Computed values

neodymium-doped HfO₂ in the polar Pca2_1 phase, Nd on 6.25% of cation sites with compensating V_O on 1.56% of O sites, (001) film, -2% biaxial strain, one Hf₃₀Nd₂O₆₃ SQS; r2SCAN+rVV10; crystal volume per cation-sublattice site: 32.78 Å3; mean anion polar displacement (fluorite reference): 0.290 Å; average in-plane normal stress, (σ_1 + σ_2)/2, tension positive: -9.6 GPa
α-cristobalite SiO2(101) with 4.9 single silanols per nm², reaction O-H* + RuO4 → O-RuO3(OH)*, 1.63 nm² cell, gas at 10 Pa; transition-state theory on rev-vdW-DF2//r2SCAN+rVV10 (remark: this method missed its lab check on sticking probabilities; the product can fall back, so it assumes a further step that takes 1 s); log10 of the site-normalised net rate (s⁻¹) at 150 °C, parallel reactions not considered: -20.6; log10 of the site-normalised net rate (s⁻¹) at 250 °C, parallel reactions not considered: -19.1; log10 of the site-normalised net rate (s⁻¹) at 350 °C, parallel reactions not considered: -18.0; log10 of the site-normalised net rate (s⁻¹) at 450 °C, parallel reactions not considered: -17.2
amorphous InGaZnO4 with 6.9 OH per nm², surface In atom (bonded to 4 O, and to O of the adsorbate; 1.4 Å below the adsorbate-free surface's top heavy atom) beside reacted CO2 (turned into CHO3 (with OH from the slab, on In and Zn)), coverage 0.86 per nm²; r2SCAN ΔSCF on r2SCAN+rVV10 geometries (remark: its lab check passed, but had no case like this; one small patch, and a learned potential made the glass; the surface is metastable, as it has a lower form; other products may be lower); ΔBE(In 3d5/2) vs. the substrate peak: 0.84 eV; initial-state In 3d5/2 chemical shift referenced to the substrate signal: 0.53 eV; In 3d5/2 XPS shift due to final-state effects, measured from the substrate's own peak: 0.31 eV
gas-phase reaction GeCl3(NEt2) → GeCl3 + NEt2; a collision-limit estimate on r2SCAN-D4//PBE0-D3(BJ) (remark: not checked against measurements); upper bound on log10(k∞/s⁻¹) at 200 °C: -9.2; upper bound on log10(k∞/s⁻¹) at 300 °C: -4.2; upper bound on log10(k∞/s⁻¹) at 400 °C: -0.6
amorphous In-Ga-Zn oxide (In:Ga:Zn = 2:2:1), Ga atom (bonded to 4 O; 3.28 Å from the defect) at interstitial H (charge +1; as a hydroxyl; nearest metals Ga at 2.2 Å, Ga at 2.5 Å, Ga at 2.7 Å, In at 2.8 Å and Ga at 3.3 Å); r2SCAN meta-GGA (remark: not checked against measurements; a learned potential made the glass; without the cell's charged background, about 0.2 eV higher per unit of positive charge; with the core hole its sign may differ); initial-state ΔBE(Ga 1s) vs. the Ga mean in the defect-free film: 0.14 eV; initial-state Ga 1s core-level binding energy shift relative to the same atom in the defect-free structure: 0.03 eV
gas-phase oxidative addition Ir(MeCp) + NH3 → IrH(MeCp)(NH2); PBE0-D3(BJ)//ωB97X-D3(BJ) (remark: the same calculation in ωB97M-V missed its lab check on transition metals' reaction enthalpies; strong spin-orbit coupling is left out); Δ_rH(298 K): -297.1 kJ mol⁻¹
corundum (Al₂O₃), interstitial Ru, charge state +2; r2SCAN meta-GGA (remark: such values missed their lab check); initial-state O 1s core-level shift (CLS) in binding energy vs. pristine bulk, mean over 6 atoms 2.0 Å from the defect centre: 1.73 eV; O 1s initial-state CLS (binding-energy scale, perfect-crystal reference) of one atom at a distance of 3.3 Å from the defect centre: 0.81 eV
heavily Ge-doped 4H-SiC (P6_3mc) with 2.78% substitution on the C sublattice (1.3×10²¹ cm⁻³), dopants: neutral and periodic, site: quasi-cubic, neighbors: 4 Si, lattice: undoped r2SCAN, site symmetry: 3m, SOC: off; r2SCAN meta-GGA (remark: not checked against measurements; another form is close in energy, and other methods may prefer it); calculated doped-supercell band gap (filled to empty bands, sampled k-points): 1.923 eV
dissociation of adsorbed SiH₂I into adsorbed SiHI and H on Mo/Si-terminated tetragonal MoSi₂(110); r2SCAN+rVV10//rev-vdW-DF2 (remark: the same calculation in rev-vdW-DF2 missed its lab check); intrinsic activation energy of the surface step, from the adsorbed reactant: 0.24 eV
excess V atom in non-crystalline SiO₂, charge state 0, averaged over the lowest-energy site in each cell; r2SCAN meta-GGA (remark: not checked against measurements; a learned potential made the glass); dissolution energy relative to bulk V: 2.64 eV; solution energy relative to an isolated V atom: -2.01 eV
Si(110) with a full top-site H termination (one H per top Si atom) after adsorbing 3.2 H per nm², 1.25 nm² supercell; r2SCAN+rVV10 (remark: a rebuilt layer, which a real surface needn't reach); number of back bonds broken in the simulation cell: 3
H-covered Si(001)-2×1, with one As atom just under the site, reaction H* + H* → H2(g) (recombinative desorption) at the two atoms of one dimer (Si-H and Si-H), 2.36 nm² cell; transition-state theory on HSE06-D3(BJ)//r2SCAN+rVV10 (remark: r2SCAN+rVV10 missed its lab check on barriers; its electronic state is in doubt); log10 of k in 1/s for the activated step at a temperature of 400 °C: -2.5; log10 of k in 1/s for the activated step at a temperature of 600 °C: 1.3; log10 of k in 1/s for the activated step at a temperature of 800 °C: 3.7; log10 of k in 1/s for the activated step at a temperature of 1000 °C: 5.3
a-InGaZnO (In:Ga:Zn = 1:3:6), Zn atom (neighbours O at 1.90, 1.95, 2.05 and 2.07 Å; nearest metal Zn at 2.83 Å; 4.55 Å from the defect) at an O vacancy (charge +1; the missing O was bonded to 1 In, 2 Ga and 1 Zn; nearest metals Ga at 1.7 Å, Zn at 2.2 Å, In at 2.6 Å, Ga at 2.8 Å and Ga at 3.1 Å); HSE06 on r2SCAN geometries (remark: not checked against measurements; a learned potential made the glass; the isotropic part lacks core polarization; this form is never the stable one in HSE06); ⁶⁷Zn isotropic hf coupling: 16.1 MHz; smallest-magnitude principal value of the ⁶⁷Zn hyperfine tensor: 15.5 MHz; ⁶⁷Zn hyperfine tensor eigenvalue of second-largest magnitude: 15.7 MHz; ⁶⁷Zn hyperfine coupling A_zz (largest-magnitude principal value): 17.2 MHz
beta-Ga₂O₃ (space group #12), Ga-site vacancy, Ga sublattice position coordinated by 4 O atoms, mean separation 1.84 Å, total spin magnetization 1 μB (charge state -2), 0 μB (charge state -3), metastable state of the -2 defect; HISS (remark: one charge is never the lowest (negative U); this method missed its lab check); E(2−/3−) - E_VBM: 2.43 eV; E_CBM - E(2−/3−): 2.96 eV
one Rh atom on free-standing pristine monolayer 1H-MoS₂, at 2% biaxial tension, adatom at its adsorption site, supercell with 81 sheet atoms; r2SCAN+rVV10; HOMO energy referenced to vacuum at the atom-bearing face: -5.48 eV; absolute LUMO level on the vacuum scale, atom side: -5.12 eV
conversion of H₂O and GeH(GeH₃)₂(SiH₃) to GeH₄ and GeH(OH)(GeH₃)(SiH₃) in an aqueous medium, 1 molar in pure water, molecules treated as undissociated, explicit solvent omitted; LC-ωPBE-D3(BJ)/SMD//B3LYP-D4 (remark: checked against only a few measurements); ΔG of reaction (25 °C): 23.6 kJ mol⁻¹
wurtzite-structure AlN containing 12.5 at.% magnesium and 12.5 at.% zirconium relative to total cations, single-domain, fully relaxed Al₃₆Mg₆Zr₆N₄₈ supercell, one special quasi-random structure; r2SCAN+rVV10; clamped-ion contribution to the piezoelectric constant e33: -0.44 C m⁻²; internal-strain contribution to the piezoelectric constant e33: 2.88 C m⁻²; elastic stiffness coefficient C33, clamped-ion contribution: 403 GPa
a free-standing (101) film of 12 cation layers cut from polar orthorhombic (Pca21) Hf0.5Zr0.5O2, polar axis c, Hf and Zr in alternate planes, with 1 × (OH⁻ added on the positive face and H⁺ added on the negative face) per 37 Å² cell; r2SCAN+rVV10 (remark: not checked against measurements); ECoN in cation layer 1 (numbered from the positive face of the polarization): 5.2; ECoN in cation layer 2 (numbered from the positive face of the polarization): 6.7; ECoN in cation layer 3 (numbered from the positive face of the polarization): 6.8; ECoN in cation layer 4 (numbered from the positive face of the polarization): 6.7; ECoN in cation layer 5 (numbered from the positive face of the polarization): 6.8; ECoN in cation layer 6 (numbered from the positive face of the polarization): 6.8
conversion of adsorbed MoO₂(CH₃)Cl and adsorbed hydrogen into adsorbed MoO₂Cl and adsorbed CH₄ on Mo(111); r2SCAN+rVV10//rev-vdW-DF2 (remark: the same calculation in rev-vdW-DF2 missed its lab check); activation energy E_a (reference: reactants adsorbed separately): 1.01 eV
gas-phase reaction TiCp2(OtBu)2 → TiCp2(OH)(OtBu) + Me2C=CH2; PBE0-D3(BJ) (remark: not checked against measurements); ΔH_rxn at 298 K: 65.8 kJ mol⁻¹; ΔS of reaction at T = 298 K and p = 1 bar: 188 J/(mol K)
cubic TiC (space group #225), neutral C-site vacancy, rich limits from the elemental reference phases or the onset of spontaneous vacancy formation, neglecting secondary compound phases; PBEsol on r2SCAN geometries (remark: not checked against measurements); defect formation energy (Ti-rich): 0.00 eV; defect formation energy (C-rich): 0.67 eV
one Ar atom on free-standing monolayer 1H-MoS2 with one Mo vacancy; transition-state theory on RPBE-D3(0) on r2SCAN+rVV10 geometries (remark: not checked against measurements; a lower site may be missing; rough, by a factor of ten or more; no tunnelling); log10(rate/s⁻¹) for single-pore barrier crossing from the gas (p = 1 bar, T = 25 °C): -69.9; log10(rate/s⁻¹) for single-pore barrier crossing from the gas (p = 1 bar, T = 400 °C): -27.6
gaseous Zn(OMe)⁻, singlet, anion of: methoxozinc; ωB97X-D3(BJ); net atomic charge of zinc in the Hirshfeld scheme: -0.38 e; q_Hirshfeld(OMe): -0.62 e
bond cleavage in adsorbed SiCl₃N(C(CH₃)(NCH(CH₃)₂))(CH(CH₃)₂) yielding the adsorbates SiCl₂N(C(CH₃)(NCH(CH₃)₂))(CH(CH₃)₂) and Cl on NiSi(111) with mixed Ni/Si termination; harmonic transition-state theory on r2SCAN+rVV10//rev-vdW-DF2 (remark: the same calculation in rev-vdW-DF2 missed its lab check on barriers; a lower, chelated state may have been missed); log10 of the forward rate constant in s⁻¹ at 200 °C: 6.3; log10 of the forward rate constant in s⁻¹ at 300 °C: 7.4; log10 of the forward rate constant in s⁻¹ at 400 °C: 8.1
Cu(111)-supported Rh6 cluster, most stable structure located, not reacted with the substrate; r2SCAN+rVV10 (remark: this method missed its lab check; the program warned about an electronic state); binding energy of one atom to the rest of the adsorbed cluster, relative to an isolated adatom (positive if bound): 1.75 eV
A7 P; RPBE (remark: without dispersion, so weakly bound layers or chains may lie too far apart); unit-cell parameter a referred to hexagonal axes: 3.496 Å; lattice parameter c (hexagonal setting): 9.516 Å
dissociative electron ionisation of an isolated SiFClBr molecule into SiFCl⁺, atomic bromine and 2 outgoing electrons; PBE0-D3(BJ)//ωB97X-D3(BJ) (remark: not checked against measurements); thermochemical threshold at 0 K: 12.20 eV
gas-phase reaction Li(dmap) + H2O → Li(OH) + Hdmap, dmap: 1-dimethylamino-2-propoxo; r2SCAN-D4//PBE0-D3(BJ) (remark: not checked against measurements); ΔH_rxn at 298 K: 45.3 kJ mol⁻¹
antipolar Pbca phase of ZrO₂ with Dy substituted on 12.5% of the cation sites and 3.12% of the O sites vacant for charge compensation, zero stress, one Zr₂₈Dy₄O₆₂ special quasirandom structure (SQS); GGA-PBEsol (remark: not checked against measurements; 4f levels left out); calculated energy band gap (counting any defect levels): 3.6 eV
a-InGaZnO (In:Ga:Zn = 5:1:3), O atom (of a hydroxyl; neighbours In at 2.21 Å (which has 6 O), In at 2.25 Å (5 O), In at 2.37 Å (6 O); H at 1.000 Å; 1.0 Å from the defect) at interstitial H (charge +1; as a hydroxyl; nearest metals Zn at 2.3 Å, In at 2.6 Å, In at 2.7 Å, In at 2.8 Å and In at 2.9 Å); r2SCAN with half a core hole (remark: such values missed their lab check; a learned potential made the glass); O K-edge XANES onset shift (same atom, with defect minus without): 1.36 eV; O K-edge absorption centroid shift relative to the same atom without the defect: 1.53 eV
atomic O adsorbed on TiN(111), with a full layer of F in the places of the next N, θ = 1.08 nm⁻²; r2SCAN+rVV10 (remark: an idealized termination; a bond of the surface opens); min. d(O–Ti), adsorbate O to surface Ti: 1.93 Å
single Nb atom on freestanding 1T-HfSe₂ monolayer with one Se vacancy in the top Se layer, adsorption minimum, atom coming from beneath the sheet; r2SCAN+rVV10 (remark: the spin state depends on the k-mesh); Hirshfeld-partitioned spin magnetization on Nb: 0.11 μ_B; total spin moment M_tot: 1 μ_B